DFT results

1. AlCa$_2$O$_6$Ta (Fm$\bar{3}$m, no. 225): AM05 directionally averaged hole effective mass (harmonic mean) 1.125 m_0
2. BrClPb$_3$S$_2$ (Cm, no. 8): rSCAN directionally averaged hole effective mass (harmonic mean) 0.387 m_0
3. Cs3TlIn2O6 (C2/m): DFT-r2SCAN directionally averaged hole effective mass (harmonic mean) 1.779 m_0, ω$_{max}$(Γ) of the simulation cell 451.9 1/cm, energy of mixing ΔE$_{mix}$ (reference states: CsTlO$_2$ and CsInO$_2$, both in space group R$\bar{3}$m) 0.676 meV per atom
4. ordered Sn$_{0.5}$Ge$_{2.5}$N$_4$ (F$\bar{4}$3m, no. 216): DFT (LDA) (remark: doubtful) directionally averaged hole effective mass (harmonic mean) 0.896 m_0